According to PET-OMat-S (machine-learned potential), BaCaH4 in Pmn21 has a bulk elastic modulus of 32 GPa.